Relaxed structures from a DFT study of an As dangling bond (backed by one As, one Ga and one In) near the interface of Al2O3 on As-terminated In0.5Ga0.5As(001)

They can include metastable forms and reference structures, such as a clean host or a free molecule. Learned potentials proposed many of the starting structures, and made any amorphous part.

A reaction's end (Al58As56ClGa24H4In24O81, net moment 1 μB), relaxed in r2SCAN:
248
Lattice="11.849 0 0 0 11.7451 0 -0.5169 -0.4714 31.2563" pbc="T T T"
As 0.922 0.754 0.241
As 7.964 2.09 0.219
As 4.143 4.695 0.188
As 10.637 4.833 0.339
As 0.648 6.508 0.323
As 8.147 7.721 0.256
H 5.224 5.746 0.395
As 9.601 9.706 0.621
As 4.015 9.967 0.684
In 11.785 2.797 1.553
In 5.745 2.98 1.65
Ga 8.54 0.025 1.715
In 5.981 8.623 1.697
Ga 2.549 5.707 1.784
Ga 9.046 5.933 1.85
In 11.699 8.572 1.803
Ga 2.609 11.682 1.752
As 4.147 1.407 3.072
As 10.081 1.415 3.084
As 7.399 4.447 3.082
As 4.097 7.23 3.072
As 1.392 10.116 3.236
As 1.406 4.158 3.273
As 7.323 10.227 3.259
As 10.161 7.311 3.49
Ga 8.69 2.859 4.563
In 5.712 5.783 4.613
In 11.598 11.644 4.621
In 5.664 -0.058 4.659
Ga 2.849 2.809 4.688
Ga 2.805 8.682 4.655
In 11.719 5.673 4.772
Ga 8.704 8.784 4.781
As 1.424 1.325 6.081
As 7.329 1.4 6.062
As 4.181 4.29 6.13
As 10.018 4.251 6.134
As 1.46 7.221 6.135
As 7.28 7.266 6.114
As 4.121 10.171 6.119
As 10.079 10.219 6.194
Ga 8.677 -0.056 7.581
In 5.763 2.819 7.617
In 11.668 2.79 7.574
Ga 2.794 5.753 7.587
Ga 8.654 5.771 7.568
In 5.714 8.723 7.629
In 11.681 8.681 7.614
Ga 2.751 11.616 7.596
As 4.137 1.335 9.044
As 10.053 1.357 9.044
As 1.396 4.305 9.015
As 4.125 7.208 9.05
As 10.027 7.222 9.035
As 7.328 10.214 9.043
As 7.32 4.324 9.071
As 1.409 10.16 9.076
In 11.636 -0.119 10.53
Ga 2.764 2.836 10.47
Ga 8.705 2.84 10.498
In 11.596 5.716 10.512
Ga 2.757 8.646 10.525
Ga 8.674 8.725 10.515
In 5.746 -0.101 10.57
In 5.684 5.756 10.563
As 1.363 1.431 11.921
As 4.173 10.077 11.948
As 7.346 1.432 11.989
As 4.106 4.238 12.003
As 10.054 4.221 12.017
As 1.335 7.186 11.956
As 7.297 7.244 11.966
As 10.041 10.179 11.996
Ga 2.78 -0.099 13.219
Ga 2.641 5.661 13.417
Ga 8.622 5.71 13.383
Ga 8.737 -0.004 13.457
In 5.773 2.863 13.546
In 11.61 8.659 13.461
In -0.197 2.789 13.579
In 5.74 8.653 13.561
As 4.108 1.265 14.748
As 1.374 10.322 14.682
As 3.996 7.085 14.835
As 9.933 7.135 14.842
As 7.382 10.292 14.852
As 7.291 4.422 15.049
As 10.08 1.357 15.12
As 1.37 4.245 15.092
Ga 2.845 8.91 16.035
In 5.591 -0.184 16.341
Ga 8.694 8.759 16.285
Ga 2.745 2.51 16.392
Ga 8.681 2.952 16.515
In 11.435 5.677 16.453
In -0.113 -0.214 16.567
In 5.468 5.715 16.575
As 0.685 7.983 17.163
As 6.475 7.99 17.468
H 8.395 0.302 17.709
As 4.5 3.508 17.745
As 4.537 9.608 17.719
As 2.09 0.566 17.767
As 7.292 1.341 17.772
As 10.63 9.438 17.811
As 9.92 4.492 18.238
Cl 1.64 7.775 19.179
Al 2.965 3.971 19.454
O 9.55 -0.282 19.726
O 1.356 4.621 19.783
O 6.864 5.919 19.806
Al -0.208 3.722 19.861
Al 6.752 7.899 19.889
O -0.029 1.922 19.968
Al 8.723 5.94 20.048
Al 1.553 1.03 20.088
O 6.797 9.704 20.104
Al 7.462 1.718 20.221
O 4.518 0.357 20.295
Al 10.369 1.001 20.49
O 9.13 2.309 20.515
O 3.8 5.171 20.543
H 10.375 6.673 20.484
O 8.423 7.697 20.459
Al 8.3 10.596 20.532
Al 4.494 1.97 20.742
O 2.732 2.478 20.667
O 6.09 2.788 20.701
Al 5.627 10.885 20.734
Al 5.47 5.752 20.854
O 7.15 0.164 21.05
Al 2.103 5.874 21.057
O 5.38 7.526 21.098
O 1.191 -0.154 21.302
Al 9.905 8.079 21.496
O 11.122 3.856 21.591
O 8.678 4.947 21.581
O 2.667 7.468 21.655
O 0.447 6.367 21.751
O 9.17 9.79 21.842
O -0.271 8.871 21.915
Al 9.321 3.34 21.983
Al 4.148 8.314 22.114
O 4.721 10.051 22.079
O 10.512 0.688 22.259
O 6.203 5.139 22.415
Al 0.68 10.365 22.386
O 4.417 2.609 22.501
Al 6.171 3.338 22.454
O 2.002 4.692 22.494
Al 1.074 7.82 22.545
O 7.782 2.547 22.634
Al 2.701 3.127 22.691
Al 0.208 4.925 22.655
Al 7.91 5.899 22.892
O 9.283 7.123 22.956
O 1.931 9.391 23.161
Al 9.76 10.746 23.19
Al 11.392 1.791 23.335
O 1.236 2.357 23.319
Al 4.797 10.964 23.637
O 10.085 2.96 23.654
O 5.908 0.72 23.782
O 4.131 7.74 23.831
O 11.433 10.743 23.838
O 8.502 -0.034 23.977
Al 7.516 1.424 23.964
O 3.543 0.501 24.151
O 6.094 3.16 24.311
O 7.11 7.039 24.267
O 1.211 7.29 24.272
Al 4.648 1.936 24.422
O 8.316 4.839 24.364
O -0.381 5.106 24.354
O 6.144 9.975 24.401
O 9.083 9.407 24.543
O 3.224 3.277 24.621
Al 8.854 7.683 24.574
Al 2.59 8.55 24.657
Al 5.436 7.191 24.847
Al 9.947 4.263 24.863
O 3.78 9.965 24.929
Al 7.739 10.42 24.955
O -0.067 1.421 25.064
Al 6.686 4.631 25.083
Al 1.533 2.395 25.201
O 5.131 5.484 25.311
Al -0.114 -0.293 25.407
Al 0.833 5.961 25.425
Al 3.023 -0.301 25.705
O 7.948 1.646 25.761
Al 3.625 4.596 25.799
O 9.639 6.951 25.921
O 2.521 5.899 26.016
Al 5.342 9.858 26.028
O 1.36 10.732 25.999
O 1.03 3.735 26.231
O 2.45 1.305 26.299
O 4.964 1.934 26.26
O 9.885 3.445 26.426
O 5.379 8.103 26.382
O 2.269 8.436 26.44
O 10.333 -0.007 26.497
Al 9.583 1.649 26.551
O 7.133 10.306 26.606
Al 6.596 2.304 26.702
O 6.85 4.067 26.729
O 4.423 11.109 26.933
O 0.315 6.608 27.091
Al 10.584 7.552 27.226
O 11.178 9.22 27.305
O 3.561 3.824 27.447
Al 1.16 9.549 27.416
Al 3.547 2.01 27.519
Al 2.235 6.961 27.534
Al 1.154 3.634 27.98
Al 10.637 10.803 28.001
Al 5.265 7.608 28.093
O 9.424 1.914 28.342
Al 9.73 3.694 28.263
Al 6.793 4.798 28.324
O 3.895 6.518 28.316
Al 7.693 10.033 28.264
O 6.929 1.992 28.38
O 6.625 6.533 28.435
O 8.351 8.461 28.372
O 0.469 11.099 28.438
O 1.87 2.112 28.63
O -0.46 4.127 28.626
O 8.493 4.877 28.745
O 1.775 5.244 28.704
O 9.07 11.1 28.745
Al 4.771 11.218 28.682
O 10.289 6.776 28.807
O 1.788 8.406 28.775
O 4.725 9.129 28.847
O 4.466 1.324 28.921
Al 3.671 4.851 28.968
O 6.558 11.167 29.046
Al -0.026 5.818 29.081
Al 8.43 6.84 29.056
Al 8.052 0.819 29.18
O 5.466 4.067 29.219
O 2.978 11.017 29.21
Al 1.565 0.456 29.365
Al 3.089 9.261 29.609
Al 5.72 2.325 29.665
H 9.473 9.429 30.438

A reaction's end (Al58As56ClGa24H4In24O81, net moment 1 μB), relaxed in HSE06:
248
Lattice="11.849 0 0 0 11.7451 0 -0.5169 -0.4714 31.2563" pbc="T T T"
As 0.925 0.729 0.228
As 7.959 2.083 0.247
As 4.153 4.71 0.202
As 8.121 7.741 0.274
As 10.652 4.821 0.393
H 5.254 5.739 0.404
As 0.659 6.489 0.49
As 3.463 9.333 0.644
As 9.602 9.688 0.648
In 11.808 2.751 1.56
In 5.795 8.72 1.55
Ga 2.656 11.464 1.598
Ga 8.529 0.001 1.741
In 5.72 2.932 1.675
Ga 2.625 5.712 1.888
Ga 9.008 5.922 1.854
In 11.696 8.598 1.876
As 4.117 1.295 3.004
As 10.096 1.378 3.101
As 7.386 4.401 3.101
As 4.197 7.182 3.165
As 7.258 10.167 3.198
As 1.421 4.11 3.284
As 1.397 10.122 3.291
As 10.147 7.271 3.502
Ga 8.697 2.82 4.565
In 5.665 11.654 4.629
Ga 2.854 2.713 4.663
In 5.722 5.709 4.677
Ga 2.817 8.628 4.658
In 11.596 11.608 4.655
In 11.727 5.634 4.764
Ga 8.659 8.739 4.754
As 1.427 1.28 6.113
As 7.33 1.349 6.065
As 4.183 4.191 6.147
As 10.037 4.216 6.144
As 1.461 7.172 6.149
As 7.292 7.213 6.147
As 4.142 10.137 6.125
As 10.054 10.165 6.186
Ga 8.681 -0.103 7.582
In 5.775 2.758 7.627
In 11.687 2.765 7.581
Ga 2.803 5.687 7.581
Ga 8.686 5.738 7.584
In 11.68 8.643 7.597
In 5.729 8.688 7.629
Ga 2.775 11.57 7.604
As 10.079 1.312 9.045
As 1.416 4.255 9.049
As 4.144 7.161 9.046
As 4.162 1.285 9.076
As 7.337 4.274 9.075
As 10.063 7.186 9.063
As 1.422 10.107 9.078
As 7.345 10.166 9.065
In 11.673 -0.153 10.519
Ga 2.792 2.786 10.499
Ga 8.735 2.798 10.49
In 5.707 5.716 10.546
In 11.64 5.692 10.529
Ga 2.782 8.6 10.523
Ga 8.712 8.692 10.528
In 5.77 -0.149 10.579
As 1.394 1.368 11.96
As 7.38 1.386 11.994
As 4.143 4.212 12.026
As 10.092 4.181 12.016
As 1.379 7.151 11.992
As 7.31 7.207 11.963
As 4.2 10.036 11.965
As 10.111 10.14 12.012
Ga 2.809 -0.165 13.267
Ga 8.796 -0.038 13.435
Ga 8.656 5.68 13.35
In 5.809 2.82 13.529
Ga 2.689 5.635 13.453
In -0.162 8.642 13.499
In -0.157 2.765 13.575
In 5.773 8.624 13.555
As 4.161 1.227 14.77
As 9.985 7.094 14.799
As 7.453 10.246 14.831
As 1.455 10.252 14.792
As 4.047 7.078 14.881
As 7.329 4.394 15.025
As 10.133 1.328 15.126
As 1.391 4.219 15.116
Ga 8.793 8.717 16.239
Ga 2.902 8.825 16.201
In 5.692 -0.217 16.299
Ga 2.834 2.539 16.376
In 11.514 5.755 16.448
Ga 8.705 2.924 16.463
In 5.543 5.701 16.541
In -0.075 -0.233 16.578
As 0.75 7.941 17.357
As 6.651 7.936 17.471
As 4.783 9.554 17.737
H 8.441 0.336 17.757
As 2.054 0.665 17.819
As 7.32 1.36 17.759
As 4.568 3.529 17.764
As 10.71 9.393 17.778
As 9.963 4.533 18.235
H 2.362 10.597 18.935
Al 3 3.982 19.447
O 9.63 -0.243 19.743
O 1.396 4.684 19.769
O 6.861 5.935 19.839
Cl 2.24 9.551 19.773
Al -0.197 3.799 19.87
Al 6.907 7.872 19.902
O -0.054 2.015 19.968
Al 8.617 5.741 19.983
Al 1.516 1.145 20.141
Al 7.442 1.765 20.191
O 6.936 9.645 20.174
O 4.54 0.367 20.316
O 8.769 7.514 20.407
Al 10.372 1.078 20.51
O 9.103 2.36 20.52
Al 8.341 10.687 20.507
O 3.813 5.179 20.569
O 2.742 2.522 20.653
O 6.078 2.805 20.722
Al 5.648 10.852 20.667
Al 4.484 1.973 20.783
Al 5.458 5.785 20.892
O 7.144 0.186 20.959
Al 2.117 5.84 21.076
O 5.434 7.553 21.083
O 1.063 0.056 21.42
O 2.643 7.47 21.519
O 11.123 3.902 21.595
O 8.723 4.976 21.605
O 0.376 6.402 21.63
Al 9.832 8.266 21.681
O -0.321 8.908 21.879
O 9.119 9.893 21.882
Al 9.326 3.34 22.024
Al 4.132 8.352 22.034
O 4.76 10.064 22.049
O 10.43 0.779 22.292
O 6.227 5.151 22.412
Al 1.069 7.864 22.423
Al 0.653 10.43 22.369
O 4.4 2.669 22.512
Al 6.168 3.348 22.473
O 1.972 4.768 22.523
O 7.786 2.576 22.662
Al 0.174 4.997 22.652
Al 2.709 3.219 22.785
Al 7.916 5.907 22.931
O 9.259 7.179 22.996
O 1.927 9.42 23.045
Al 9.722 10.884 23.216
Al 11.412 1.841 23.337
O 1.23 2.451 23.333
Al 4.797 10.999 23.611
O 10.11 3.019 23.676
O 4.11 7.757 23.744
O 5.89 0.771 23.759
O 11.395 10.764 23.817
O 8.461 0.034 24.036
Al 7.473 1.497 24.026
O 3.541 0.533 24.138
O 1.221 7.328 24.124
O 6.104 3.178 24.322
O 11.441 5.188 24.341
O 7.081 7.051 24.258
O 8.313 4.865 24.391
O 6.129 10.032 24.401
Al 4.637 1.959 24.453
O 9.04 9.446 24.53
O 3.223 3.313 24.631
Al 8.799 7.726 24.636
Al 2.577 8.591 24.577
Al 5.386 7.201 24.807
Al 9.957 4.299 24.907
O 3.762 9.989 24.87
O -0.038 1.408 25.021
Al 7.713 10.458 24.981
Al 6.671 4.657 25.11
Al 1.514 2.397 25.225
O 5.1 5.496 25.28
Al 0.81 6.106 25.345
Al -0.138 -0.278 25.404
Al 3.018 -0.281 25.686
O 7.897 1.687 25.815
Al 3.59 4.627 25.823
O 1.35 10.751 25.942
O 2.469 5.914 25.958
O 9.577 6.995 25.969
Al 5.317 9.862 26.015
O 2.457 1.315 26.295
O 4.941 1.989 26.274
O 0.988 3.693 26.254
O 5.329 8.104 26.337
O 2.234 8.451 26.334
O 10.321 0.053 26.497
O 9.86 3.464 26.456
Al 9.525 1.679 26.61
O 7.111 10.262 26.616
Al 6.556 2.354 26.767
O 6.817 4.116 26.755
O 0.299 6.72 26.937
O 4.414 11.127 26.894
Al 10.585 7.565 27.259
O 11.147 9.261 27.281
Al 1.138 9.565 27.353
Al 3.502 2.045 27.547
O 3.509 3.864 27.462
Al 2.153 6.998 27.488
Al 1.116 3.664 27.989
Al 10.633 10.837 28.002
Al 5.21 7.628 28.067
Al 9.697 3.718 28.313
O 3.837 6.537 28.263
Al 7.695 10.028 28.276
O 9.38 1.943 28.378
O 6.903 2.034 28.429
Al 6.761 4.859 28.354
O 6.592 6.592 28.442
O 8.406 8.475 28.393
O 0.475 11.134 28.383
O 1.859 2.137 28.63
O 11.36 4.114 28.68
O 1.692 5.295 28.714
O 1.782 8.459 28.669
O 9.054 11.125 28.729
Al 4.757 11.232 28.657
O 8.466 4.922 28.764
O 10.339 6.766 28.844
O 4.711 9.168 28.796
O 4.459 1.349 28.909
Al 3.619 4.899 28.982
O 6.551 11.184 29.024
Al 8.442 6.868 29.11
Al 8.002 0.817 29.209
O 5.432 4.107 29.219
O 2.988 11.049 29.205
Al -0.08 5.744 29.333
Al 1.56 0.464 29.36
Al 3.067 9.285 29.595
Al 5.676 2.366 29.701
H 9.499 9.423 30.474

A reaction's end (Al58As56ClGa24H4In24O81, net moment 1 μB), relaxed in HSE06:
248
Lattice="11.849 0 0 0 11.7451 0 -0.5169 -0.4714 31.2563" pbc="T T T"
As 0.907 0.732 0.242
As 7.968 2.099 0.211
As 4.178 4.75 0.227
As 8.122 7.776 0.275
As 10.666 4.878 0.42
H 5.279 5.783 0.411
As 0.68 6.532 0.508
As 9.603 9.726 0.639
As 3.452 9.353 0.662
In 5.796 8.755 1.547
In 11.812 2.784 1.552
Ga 2.656 11.494 1.606
Ga 8.527 0.038 1.729
In 5.742 2.96 1.657
Ga 2.637 5.756 1.9
Ga 9.015 5.971 1.872
In 11.705 8.647 1.867
As 4.122 1.34 3.001
As 10.089 1.421 3.098
As 7.39 4.438 3.103
As 4.2 7.227 3.182
As 7.253 10.211 3.197
As 1.422 4.148 3.285
As 1.396 10.162 3.305
As 10.151 7.333 3.509
In 5.661 -0.047 4.627
Ga 8.697 2.863 4.566
Ga 2.856 2.759 4.659
In 5.724 5.745 4.677
Ga 2.813 8.67 4.67
In 11.59 11.657 4.65
In 11.727 5.68 4.755
Ga 8.653 8.793 4.753
As 1.42 1.334 6.111
As 7.32 1.398 6.07
As 10.033 4.269 6.145
As 7.285 7.263 6.146
As 4.135 10.191 6.135
As 4.175 4.241 6.152
As 1.451 7.218 6.16
As 10.043 10.224 6.189
Ga 2.762 -0.114 7.603
Ga 8.672 -0.047 7.585
In 5.766 2.811 7.627
In 11.682 2.819 7.579
Ga 2.797 5.737 7.587
Ga 8.678 5.793 7.58
In 5.721 8.736 7.628
In 11.665 8.699 7.591
As 4.144 1.349 9.083
As 10.068 1.374 9.051
As 1.406 4.309 9.059
As 7.324 4.334 9.075
As 4.132 7.218 9.055
As 10.044 7.251 9.065
As 1.399 10.175 9.075
As 7.332 10.221 9.069
In 11.654 -0.088 10.528
Ga 2.781 2.849 10.515
Ga 8.72 2.863 10.487
In 11.63 5.762 10.515
Ga 2.758 8.671 10.507
Ga 8.688 8.748 10.536
In 5.753 -0.089 10.569
In 5.701 5.773 10.553
As 1.378 1.428 11.978
As 7.358 1.448 11.989
As 4.131 4.283 12.044
As 10.069 4.267 12.004
As 1.347 7.243 11.981
As 7.285 7.275 11.989
As 4.175 10.103 11.953
As 10.084 10.202 12.025
Ga 2.796 -0.11 13.274
Ga 8.757 0.019 13.432
Ga 8.64 5.75 13.363
Ga 2.68 5.753 13.428
In 5.803 2.878 13.537
In -0.197 8.71 13.517
In -0.18 2.862 13.552
In 5.712 8.685 13.56
As 4.15 1.277 14.772
As 9.97 7.154 14.849
As 1.484 10.262 14.81
As 7.38 10.318 14.845
As 3.988 7.183 14.922
As 7.318 4.465 15.028
As 10.084 1.427 15.081
As 1.341 4.389 15.051
Ga 2.842 2.788 16.209
Ga 8.607 8.695 16.218
In 5.641 -0.175 16.366
In -0.077 -0.117 16.408
Ga 2.727 8.773 16.371
Ga 8.705 3.02 16.487
In 5.493 5.751 16.515
In -0.263 5.95 16.537
H 2.886 0.088 17.452
As 6.55 7.963 17.542
As 10.762 9.435 17.506
H 8.421 0.401 17.73
As 7.299 1.427 17.731
As 4.579 3.575 17.69
As 1.818 1.119 17.753
As 0.806 7.947 17.84
As 4.694 9.605 17.862
As 10.042 4.525 18.206
Al 3.04 3.93 19.448
O 9.582 11.373 19.64
O 1.431 4.609 19.765
O 6.916 5.881 19.831
O -0.05 1.862 19.923
Al -0.142 3.7 19.852
Al 8.68 5.682 19.983
Al 6.936 7.798 19.956
Cl 1.404 10.502 20.062
Al 7.397 1.742 20.17
O 6.911 9.566 20.187
Al 1.531 1.036 20.347
O 4.458 0.318 20.351
Al 10.287 1 20.359
O 9.078 2.305 20.441
O 8.794 7.465 20.417
O 3.861 5.176 20.484
Al 8.292 10.622 20.479
O 2.77 2.462 20.627
Al 5.578 10.771 20.589
O 6.038 2.75 20.747
O 7.089 0.135 20.862
Al 4.463 1.903 20.887
Al 5.501 5.714 20.876
Al 2.155 5.865 21.038
O 5.467 7.476 21.121
O 2.62 7.546 21.407
O 11.205 3.773 21.553
O 8.809 4.85 21.558
O 0.447 6.249 21.713
Al 9.779 8.226 21.764
O 11.471 8.825 21.895
O 9.058 9.862 21.883
Al 9.416 3.199 22.015
Al 4.132 8.294 22.03
O 4.729 10.015 22.021
O 1.028 0.551 22.067
O 10.353 0.697 22.134
Al 0.68 10.478 22.341
O 6.295 5.071 22.38
Al 1.032 7.819 22.405
Al 6.213 3.277 22.509
O 2.262 4.905 22.536
O 7.825 2.477 22.639
O 4.412 2.647 22.571
Al 0.396 4.726 22.711
Al 2.805 3.333 22.918
Al 7.998 5.717 22.891
O 9.119 7.113 23.019
O 1.902 9.425 23.027
Al -0.151 1.664 23.054
Al 9.731 10.984 23.062
O 1.13 2.938 23.335
O 10.246 2.816 23.621
Al 4.795 10.966 23.591
O 4.084 7.712 23.74
O 5.916 0.749 23.753
O 11.318 10.681 23.758
O 8.471 -0.072 24.044
Al 7.523 1.423 24.031
O 1.197 7.369 24.137
O 3.567 0.524 24.154
O 6.148 3.191 24.347
O 8.429 4.708 24.324
O -0.348 5.123 24.335
O 6.109 9.975 24.367
Al 4.682 1.931 24.491
O 7.02 6.702 24.478
Al 2.54 8.604 24.569
O 8.949 9.227 24.638
O 0.285 1.223 24.736
O 3.225 3.251 24.708
Al 8.735 7.532 24.732
Al 10.069 4.125 24.825
Al 5.288 7.106 24.86
O 3.754 9.97 24.852
Al 7.71 10.331 24.953
Al 6.717 4.774 25.075
Al -0.094 -0.345 25.303
Al 1.535 2.374 25.261
O 5.011 5.418 25.319
Al 0.754 6.154 25.335
Al 3.018 -0.305 25.691
O 7.918 1.651 25.803
Al 3.547 4.588 25.888
O 1.361 10.675 25.917
O 2.385 5.84 25.976
O 9.577 6.851 26.045
Al 5.303 9.827 25.995
O 2.474 1.268 26.344
O 4.962 1.979 26.295
O 0.932 3.558 26.341
O 5.293 8.073 26.344
O 2.261 8.405 26.34
O 10.448 0.13 26.44
O 9.904 3.4 26.429
Al 9.521 1.654 26.618
O 7.072 10.227 26.593
Al 6.585 2.406 26.706
O 6.863 4.164 26.721
O 4.407 11.081 26.898
O 0.283 6.734 26.958
O 11.142 9.256 27.248
Al 10.554 7.559 27.288
Al 1.142 9.519 27.342
O 3.483 3.822 27.512
Al 2.132 6.96 27.492
Al 3.512 2.005 27.58
Al 10.671 10.852 27.936
Al 1.106 3.61 28.054
Al 5.194 7.607 28.077
Al 7.714 10.005 28.226
Al 9.701 3.713 28.268
Al 6.772 4.862 28.336
O 3.828 6.502 28.257
O 9.381 1.937 28.379
O 6.915 2.036 28.372
O 8.448 8.456 28.361
O 0.5 11.096 28.386
O 6.593 6.594 28.459
O 9.068 11.133 28.617
O 1.875 2.098 28.694
O 11.344 4.096 28.721
O 1.68 5.265 28.747
O 1.783 8.435 28.676
Al 4.773 11.198 28.656
O 8.478 4.915 28.759
O 4.712 9.142 28.822
O 4.487 1.314 28.925
O 10.347 6.767 28.888
Al 3.614 4.878 29.004
O 6.58 11.159 29.009
Al 8.453 6.858 29.109
Al 8 0.805 29.157
O 5.446 4.095 29.206
O 3.005 11.03 29.227
Al 1.568 0.426 29.375
Al -0.086 5.73 29.356
Al 3.061 9.268 29.602
Al 5.712 2.354 29.659
H 9.485 9.471 30.461
